1. CaPd4In2Sn [R-3m]: HSE06 hybrid DFT calculated Eg 0.00 eV